First-principles data

Compound  Space group  Case  Functional  Remark  Magnetic moment per atom [μB/atom]
Cu3CaSiGe3O12  R-3  -  PBEsol  -  0.15
MnY2Se2S2  Imma  -  TASK  doubtful: the differences between the cells may be largely numerical noise or rounding  0.71
FePt4Pd4 intermetallic  I4/mmm  -  r2SCAN  -  0.72
copper manganese bismuth selenide CuMnBiSe3  P21/m  (010) slab, 7.8 Å thick film  HSE06  not the ground state  0.83